formula  symmetry  functional  cell volume per atom [Å3/atom]
TaPt₃Se₈  P2/m  PBE+D3(BJ)  21.1